Computed values

Ga3AsSb2 (space group I-4m2, tetragonal), +2.4% strain along the [001] axis, no transverse cell relaxation by r2SCAN → energy relative to the unstrained structure 4.177 meV/atom, uniaxial stress (tension positive) 2.167 GPa
ceria (CeO2) (space group Fm-3m, cubic), ε_biax = +1.5% in the (111) plane by PBEsol → energy relative to the unstrained structure 4.079 meV/atom, mean biaxial stress (tension positive) 3.515 GPa
Sc7AlN8 (space group C2/m, monoclinic), +1% axial strain in the [010] direction by MACE-MPA-0 (machine-learned potential) → energy relative to the unstrained structure 1.266 meV/atom, uniaxial stress (tension positive) 3.627 GPa
Sr3Ru2O7 (space group I4/mmm), -4.5% uniaxial strain along [110] by SevenNet-0 (machine-learned potential) → energy relative to the unstrained structure 10.81 meV/atom, uniaxial stress (tension positive) -5.785 GPa
VNbCP (space group P-6m2, hexagonal), (10-10) plane strained biaxially by -2.4%, remaining dimensions unchanged by PET-MAD-S 1.6 (machine-learned potential) → energy relative to the unstrained structure 25.73 meV/atom, mean biaxial stress (tension positive) -14.54 GPa
hexagonal ZnSe, ε_biax = -1% in the (0001) plane by Stillinger-Weber (force field) → energy relative to the unstrained structure 1.561 meV/atom, mean biaxial stress (tension positive) -1.102 GPa
BiSb3Se3Te3, sheet, +1.2% biaxial strain in its plane by MACE-MPA-0 (machine-learned potential) → energy relative to the unstrained structure 1.760 meV/atom, average in-plane stress σ2D (+ tensile, − compressive) 0.728 N/m
VCoSi (space group Pnma, orthorhombic), ε_biax = -3% in the (100) plane by CHGNet 0.3.0 (machine-learned potential) → energy relative to the unstrained structure 8.503 meV/atom, mean biaxial stress (tension positive) -4.513 GPa
Ga2AlAs2Sb (space group P3m1, trigonal), +1.5% strain along the [11-20] axis, no transverse cell relaxation by r2SCAN → energy relative to the unstrained structure 2.163 meV/atom, uniaxial stress (tension positive) 1.835 GPa
Ba2HfZrO6 (space group P4/mmm, tetragonal), +1.5% axial strain in the [001] direction by PBE → energy relative to the unstrained structure 2.719 meV/atom, uniaxial stress (tension positive) 3.634 GPa
TaNbN2 (space group P-6, hexagonal), ε_biax = -1% in the (0001) plane by MACE-MPA-0 (machine-learned potential) → energy relative to the unstrained structure 3.966 meV/atom, mean biaxial stress (tension positive) -5.700 GPa
InGa2AlSe6 (space group R3), -1.6% biaxial strain in the (0001) plane by PET-MAD-S 1.6 (machine-learned potential) → energy relative to the unstrained structure 5.366 meV/atom, mean biaxial stress (tension positive) -2.479 GPa
Mg2CdZnO4 (space group C2/m, monoclinic), ε_biax = +1% in the (100) plane by r2SCAN → energy relative to the unstrained structure 1.998 meV/atom, mean biaxial stress (tension positive) 2.988 GPa
Ba2TiSnO6 (space group P4/mmm), -2% biaxial strain in the (110) plane by PET-OMat-S (machine-learned potential) → energy relative to the unstrained structure 11.45 meV/atom, mean biaxial stress (tension positive) -6.835 GPa
WO3 (space group Pm-3m, cubic), (110) plane strained biaxially by +1.6%, remaining dimensions unchanged by PET-OMat-S (machine-learned potential) → energy relative to the unstrained structure 11.77 meV/atom, mean biaxial stress (tension positive) 7.979 GPa
WMoReS6, nanosheet, uniaxial strain of +2.4% in the sheet plane, transverse to the shortest primitive vector, no Poisson relaxation by PET-OMat-S (machine-learned potential) → energy relative to the unstrained structure 6.490 meV/atom, σ2D (uniaxial, tensile positive) 2.828 N/m